DFT results

r2SCAN predicts that a (010) slab of HgMg2Te3 (Cc, no. 9) (remark: on (010), next to Hg and Te) has a dissociation barrier of adsorbed H2 (r2SCAN) of 1.34 eV, a r2SCAN E_act for surface dissociation of H2 (gas-phase initial state) of 1.248 eV, a r2SCAN final-state (FS) energy of H2 split into neighbouring adsorbates of 0.93 eV and an E_TS for H2 dissociation in r2SCAN of 1.25 eV.
r2SCAN gives a (100) slab of AlNi2O4 (Fd-3m, no. 227) (remark: on the Al side of (100), next to Ni and O) a dissociation barrier of adsorbed H2 (r2SCAN) of 0.77 eV, a r2SCAN E_act for surface dissociation of H2 (gas-phase initial state) of 0.65 eV and an E_TS for H2 dissociation in r2SCAN of 0.65 eV.
r2SCAN predicts that the (100) surface of CsB5O8 (Pnma) (remark: on (100), next to B and O) has a dissociation barrier of adsorbed H2 (r2SCAN) of 1.05 eV, a r2SCAN E_act for surface dissociation of H2 (gas-phase initial state) of 0.977 eV and an E_TS for H2 dissociation in r2SCAN of 0.98 eV.
r2SCAN gives a (10-11) slab of BaTa2O6 (barium metatantalate) (P-31m, no. 162) (remark: on (10−11), next to O and Ta) a dissociation barrier of adsorbed H2 (r2SCAN) of 0.91 eV, a r2SCAN E_act for surface dissociation of H2 (gas-phase initial state) of 0.798 eV, a r2SCAN final-state (FS) energy of H2 split into neighbouring adsorbates of 0.52 eV and an E_TS for H2 dissociation in r2SCAN of 0.80 eV.
r2SCAN predicts that a (100) slab of ZnAs2 (zinc diarsenide) (P21/c, no. 14) (remark: on (100), next to As and Zn) has a dissociation barrier of adsorbed H2 (r2SCAN) of 1.10 eV, a r2SCAN E_act for surface dissociation of H2 (gas-phase initial state) of 1.042 eV, a r2SCAN final-state (FS) energy of H2 split into neighbouring adsorbates of 0.42 eV and an E_TS for H2 dissociation in r2SCAN of 1.04 eV.
r2SCAN predicts that a (001) slab of BaLa2O4 (Pnma, no. 62) (remark: on (001), next to Ba and O) has a dissociation barrier of adsorbed H2 (r2SCAN) of 0.39 eV, a r2SCAN E_act for surface dissociation of H2 (gas-phase initial state) of 0.29 eV, a r2SCAN final-state (FS) energy of H2 split into neighbouring adsorbates of -0.02 eV and an E_TS for H2 dissociation in r2SCAN of 0.29 eV.
r2SCAN gives a (130) slab of GaHf4N2 (Cmcm, no. 63) (remark: on (130), next to Hf) a dissociation barrier of adsorbed H2 (r2SCAN) of 0.04 eV and an E_TS for H2 dissociation in r2SCAN of -0.34 eV.
r2SCAN predicts that a (001) slab of O8TiZr3 (I-42m, no. 121) (remark: on the second side of (001), next to O and Zr) has a dissociation barrier of adsorbed H2 (r2SCAN) of 0.73 eV, a r2SCAN E_act for surface dissociation of H2 (gas-phase initial state) of 0.635 eV and an E_TS for H2 dissociation in r2SCAN of 0.63 eV.
r2SCAN predicts that the (100) surface of MgZnSi2As4 (I-4) (remark: on (100), next to Mg and Si) has a dissociation barrier of adsorbed H2 (r2SCAN) of 0.65 eV and an E_TS for H2 dissociation in r2SCAN of 0.55 eV.
r2SCAN gives the (010) surface of TbRhH3 (Cmcm) (remark: on (010), next to Rh and Tb) a dissociation barrier of adsorbed H2 (r2SCAN) of 0.87 eV, a r2SCAN E_act for surface dissociation of H2 (gas-phase initial state) of 0.717 eV, a r2SCAN final-state (FS) energy of H2 split into neighbouring adsorbates of 0.42 eV and an E_TS for H2 dissociation in r2SCAN of 0.72 eV.
r2SCAN gives a (10-10) slab of InN2Ti3 (P63/mmc, no. 194) (remark: on (10−10), next to Ti) a dissociation barrier of adsorbed H2 (r2SCAN) of 0.21 eV, a r2SCAN final-state (FS) energy of H2 split into neighbouring adsorbates of -0.93 eV and an E_TS for H2 dissociation in r2SCAN of -0.03 eV.
r2SCAN gives a (010) slab of Li2ZnGeO4 (lithium zinc germanate) (Pc, no. 7) (remark: on (010), next to O and Zn) a dissociation barrier of adsorbed H2 (r2SCAN) of 0.32 eV, a r2SCAN E_act for surface dissociation of H2 (gas-phase initial state) of 0.17 eV, a r2SCAN final-state (FS) energy of H2 split into neighbouring adsorbates of -0.33 eV and an E_TS for H2 dissociation in r2SCAN of 0.17 eV.
r2SCAN gives a (011) slab of As2Sc5Se (Pnma, no. 62) (remark: on (011), next to Sc) a dissociation barrier of adsorbed H2 (r2SCAN) of 0.01 eV, a r2SCAN final-state (FS) energy of H2 split into neighbouring adsorbates of -1.57 eV and an E_TS for H2 dissociation in r2SCAN of -0.26 eV.
r2SCAN gives a (001) slab of BiO2Sc2 (I4/mmm, no. 139) (remark: on (001), next to Bi and Sc) a dissociation barrier of adsorbed H2 (r2SCAN) of 0.69 eV, a r2SCAN E_act for surface dissociation of H2 (gas-phase initial state) of 0.594 eV and an E_TS for H2 dissociation in r2SCAN of 0.59 eV.
r2SCAN predicts that the (010) surface of Cu2CdGeSe3S (Cm) (remark: on (010), next to Cu) has a dissociation barrier of adsorbed H2 (r2SCAN) of 0.70 eV, a r2SCAN E_act for surface dissociation of H2 (gas-phase initial state) of 0.617 eV and an E_TS for H2 dissociation in r2SCAN of 0.62 eV.
r2SCAN predicts that the (100) surface of PrMoO4Br (C2/m) (remark: on (100), next to Mo and O) has a dissociation barrier of adsorbed H2 (r2SCAN) of 1.94 eV, a r2SCAN E_act for surface dissociation of H2 (gas-phase initial state) of 1.787 eV, a r2SCAN final-state (FS) energy of H2 split into neighbouring adsorbates of 0.68 eV and an E_TS for H2 dissociation in r2SCAN of 1.79 eV.